DFT results

With PET-MAD-S 1.6 (machine-learned potential), we obtain for triclinic GaPdF₆ in P1̄, #2 a Hill shear modulus of 32.69 GPa, a Young's modulus E in the Hill approximation of 77.98 GPa, a Poisson's ratio from the Hill-averaged bulk and shear moduli of 0.193, a polycrystalline longitudinal elastic wave velocity v_l of 4.156 km/s, a transverse sound velocity v_t of the polycrystalline aggregate of 2.564 km/s and a θ_D from elastic constants of 366.7 K.
With PET-OMat-S (machine-learned potential), we obtain for MnCo4 in I4/m a Hill shear modulus of 90.82 GPa, a Young's modulus E in the Hill approximation of 206.1 GPa, an elastic tensor component C11 of 188.0 GPa, an elastic tensor component C12 of 21.24 GPa, an elastic tensor component C13 of 66.62 GPa and an elastic tensor component C33 of 161.6 GPa.
Calculations on orthorhombic Ir₂VTiY in F222, #22 with MACE-MPA-0 (machine-learned potential) (remark: doubtful: it relaxed to a cell whose proportions differ from the given one's by over 8%) yield a Hill shear modulus of 37.39 GPa, a Young's modulus E in the Hill approximation of 102.2 GPa, an elastic tensor component C11 of 165.5 GPa, an elastic tensor component C12 of 106.2 GPa, an elastic tensor component C13 of 107.1 GPa and an elastic tensor component C33 of 185.9 GPa.
With LDA, we obtain for AgIn3P2Te2 in P-4m2 a Hill shear modulus of 20.90 GPa, a Young's modulus E in the Hill approximation of 56.03 GPa, an elastic tensor component C11 of 90.10 GPa, an elastic tensor component C12 of 35.09 GPa and an elastic tensor component C13 of 49.12 GPa.
With PET-OMat-S (machine-learned potential), we obtain for monoclinic Ir₆ZrHfGe₈ in Cm, #8 a Hill shear modulus of 47.66 GPa, a Young's modulus E in the Hill approximation of 128.5 GPa, a highest Γ-point phonon frequency of the simulation cell of 277.7 cm^-1, a ΔE_mix vs. Pm ZrIr₃Ge₄ and Pm HfIr₃Ge₄ of -0.049 meV/atom, a Poisson's ratio from the Hill-averaged bulk and shear moduli of 0.348 and a polycrystalline longitudinal elastic wave velocity v_l of 4.095 km/s.
Calculations on orthorhombic Cu₁₂AgNiGe₂ in Imm2, #44 with SevenNet-l3i5 (machine-learned potential) yield a Hill shear modulus of 35.59 GPa, a Young's modulus E in the Hill approximation of 98.69 GPa, a highest Γ-point phonon frequency of the simulation cell of 241.7 cm^-1, a ΔE_mix vs. P6̄m2 AgCu₆Ge and P6̄m2 NiCu₆Ge of -0.055 meV/atom, a Poisson's ratio from the Hill-averaged bulk and shear moduli of 0.387 and a polycrystalline longitudinal elastic wave velocity v_l of 4.653 km/s.
Calculations on SrAg2SeTe in P3m1 with MACE-MPA-0 (machine-learned potential) yield a Hill shear modulus of 12.10 GPa, a Young's modulus E in the Hill approximation of 33.04 GPa, an elastic tensor component C11 of 65.65 GPa, an elastic tensor component C12 of 31.83 GPa, an elastic tensor component C13 of 26.49 GPa and an elastic tensor component C33 of 66.29 GPa.
With PET-MAD-S 1.6 (machine-learned potential), we obtain for SrGeN2 in P21/c a Hill shear modulus of 31.89 GPa, a Young's modulus E in the Hill approximation of 86.52 GPa, a Poisson's ratio from the Hill-averaged bulk and shear moduli of 0.356, a polycrystalline longitudinal elastic wave velocity v_l of 5.277 km/s, a transverse sound velocity v_t of the polycrystalline aggregate of 2.492 km/s and a θ_D from elastic constants of 336.9 K.
Calculations on rhombohedral Ga₂Ti₅N₃ in R3̄m, #166 with PET-OMat-S (machine-learned potential) yield a Hill shear modulus of 104.7 GPa, a Young's modulus E in the Hill approximation of 257.6 GPa, an elastic tensor component C11 of 288.4 GPa, an elastic tensor component C12 of 79.11 GPa, an elastic tensor component C13 of 107.1 GPa and an elastic tensor component C33 of 266.8 GPa.
Calculations on β-YbLaS₃ with SOGGA yield a Hill shear modulus of 39.13 GPa, a Young's modulus E in the Hill approximation of 101.5 GPa, a Poisson's ratio from the Hill-averaged bulk and shear moduli of 0.297, a polycrystalline longitudinal elastic wave velocity v_l of 4.754 km/s, a transverse sound velocity v_t of the polycrystalline aggregate of 2.554 km/s and a θ_D from elastic constants of 300.3 K.
Calculations on Rh2Ga5 in C2/c with PET-OMAD-S (machine-learned potential) yield a Hill shear modulus of 36.82 GPa, a Young's modulus E in the Hill approximation of 99.71 GPa, a Poisson's ratio from the Hill-averaged bulk and shear moduli of 0.354, a polycrystalline longitudinal elastic wave velocity v_l of 4.389 km/s, a transverse sound velocity v_t of the polycrystalline aggregate of 2.087 km/s and a θ_D from elastic constants of 280.0 K.
Calculations on TiGa3O6 in R3 with MACE-MPA-0 (machine-learned potential) yield a Hill shear modulus of 69.85 GPa, a Young's modulus E in the Hill approximation of 184.6 GPa, a highest Γ-point phonon frequency of the simulation cell of 563.0 cm^-1, a ΔE_mix vs. R3̄c Ga₂O₃ and R3̄c Ti₂O₃ of 25.24 meV/atom, a Poisson's ratio from the Hill-averaged bulk and shear moduli of 0.322 and a polycrystalline longitudinal elastic wave velocity v_l of 6.823 km/s.
With PET-OMAD-S (machine-learned potential), we obtain for monoclinic Pb₃SSe₂ in P2₁/m, #11 a Hill shear modulus of 23.31 GPa, a Young's modulus E in the Hill approximation of 60.37 GPa, a Poisson's ratio from the Hill-averaged bulk and shear moduli of 0.295, a polycrystalline longitudinal elastic wave velocity v_l of 3.132 km/s, a transverse sound velocity v_t of the polycrystalline aggregate of 1.690 km/s and a θ_D from elastic constants of 186.0 K.
With PET-OMat-S+D3(BJ) (machine-learned potential), we obtain for monoclinic SbSeS in Cm, #8 a Hill shear modulus of 14.38 GPa, a Young's modulus E in the Hill approximation of 37.43 GPa, a highest Γ-point phonon frequency of the simulation cell of 358.5 cm^-1, a ΔE_mix vs. C2/m SbSe₂ and C2/m SbS₂ of 11.08 meV/atom and a Poisson's ratio from the Hill-averaged bulk and shear moduli of 0.302.
Calculations on tetragonal CrTi₂CN₂ in I4mm, #107 with PET-OMat-S (machine-learned potential) (remark: not the ground state) yield a Hill shear modulus of 146.6 GPa, a Young's modulus E in the Hill approximation of 365.4 GPa, an elastic tensor component C11 of 424.7 GPa, an elastic tensor component C12 of 169.3 GPa, an elastic tensor component C13 of 117.5 GPa and an elastic tensor component C33 of 506.8 GPa.
With MACE-MPA-0 (machine-learned potential), we obtain for monoclinic Bi₃In₃TeSe₅ in Cm, #8 a Hill shear modulus of 11.07 GPa, a Young's modulus E in the Hill approximation of 29.45 GPa, a highest Γ-point phonon frequency of the simulation cell of 147.2 cm^-1, a ΔE_mix vs. R3m InBiTe₂ and R3m InBiSe₂ of 6.945 meV/atom, a Poisson's ratio from the Hill-averaged bulk and shear moduli of 0.331 and a polycrystalline longitudinal elastic wave velocity v_l of 2.582 km/s.
With PET-OMat-S (machine-learned potential), we obtain for monoclinic Mg₂Sr₃As₄ in C2/m, #12 a Hill shear modulus of 26.24 GPa, a Young's modulus E in the Hill approximation of 64.89 GPa, a highest Γ-point phonon frequency of the simulation cell of 272.2 cm^-1, a Poisson's ratio from the Hill-averaged bulk and shear moduli of 0.236, a polycrystalline longitudinal elastic wave velocity v_l of 4.265 km/s and a transverse sound velocity v_t of the polycrystalline aggregate of 2.505 km/s.
Calculations on monoclinic Ga₃AlBa₂Se₈ in Pm, #6 with PET-MAD-S 1.6 (machine-learned potential) yield a Hill shear modulus of 17.43 GPa, a Young's modulus E in the Hill approximation of 43.75 GPa, a highest Γ-point phonon frequency of the simulation cell of 395.2 cm^-1, a ΔE_mix vs. Cccm BaGa₂Se₄ and Cccm BaAl₂Se₄ of 0.505 meV/atom, a Poisson's ratio from the Hill-averaged bulk and shear moduli of 0.255 and a polycrystalline longitudinal elastic wave velocity v_l of 3.384 km/s.
Calculations on monoclinic Ga₃NaK₂Te₆ in C2/m, #12 with PET-MAD-S 1.6 (machine-learned potential) yield a Hill shear modulus of 12.14 GPa, a Young's modulus E in the Hill approximation of 32.18 GPa, a highest Γ-point phonon frequency of the simulation cell of 176.9 cm^-1, a Poisson's ratio from the Hill-averaged bulk and shear moduli of 0.325, a polycrystalline longitudinal elastic wave velocity v_l of 3.075 km/s and a transverse sound velocity v_t of the polycrystalline aggregate of 1.565 km/s.
Calculations on orthorhombic MnCrTa₄ in Amm2, #38 with PET-OMat-S (machine-learned potential) yield a Hill shear modulus of 61.47 GPa, a Young's modulus E in the Hill approximation of 167.9 GPa, a highest Γ-point phonon frequency of the simulation cell of 235.3 cm^-1, a ΔE_mix vs. Cmmm Cr₅Mn and Cmmm Ta₅Mn of -17.87 meV/atom, a Poisson's ratio from the Hill-averaged bulk and shear moduli of 0.365 and a polycrystalline longitudinal elastic wave velocity v_l of 4.475 km/s.
With PBEsol, we obtain for rhombohedral SnInAlMgO₆ in R3, #146 a Hill shear modulus of 84.19 GPa, a Young's modulus E in the Hill approximation of 218.0 GPa, an elastic tensor component C11 of 323.6 GPa, an elastic tensor component C12 of 140.5 GPa, an elastic tensor component C13 of 104.4 GPa and an elastic tensor component C33 of 264.8 GPa.
Calculations on monoclinic Ti₄N₄SO in Cm, #8 with SevenNet-0 (machine-learned potential) yield a Hill shear modulus of 19.40 GPa, a Young's modulus E in the Hill approximation of 50.49 GPa, a highest Γ-point phonon frequency of the simulation cell of 747.5 cm^-1, a Poisson's ratio from the Hill-averaged bulk and shear moduli of 0.301, a polycrystalline longitudinal elastic wave velocity v_l of 4.888 km/s and a transverse sound velocity v_t of the polycrystalline aggregate of 2.608 km/s.
Calculations on Zn6Sb3AsO12 in Pc with r2SCAN yield a Hill shear modulus of 17.35 GPa, a Young's modulus E in the Hill approximation of 43.28 GPa, a highest Γ-point phonon frequency of the simulation cell of 767.2 cm^-1, a ΔE_mix vs. P21/c Zn₃As₂O₆ and P21/c Zn₃Sb₂O₆ of 0.927 meV/atom, a Poisson's ratio from the Hill-averaged bulk and shear moduli of 0.247 and a polycrystalline longitudinal elastic wave velocity v_l of 3.279 km/s.
With MACE-MPA-0 (machine-learned potential), we obtain for YNiSiN in P4/nmm a Hill shear modulus of 57.25 GPa, a Young's modulus E in the Hill approximation of 146.7 GPa, an elastic tensor component C11 of 152.1 GPa, an elastic tensor component C12 of 71.75 GPa, an elastic tensor component C13 of 93.95 GPa and an elastic tensor component C33 of 205.3 GPa.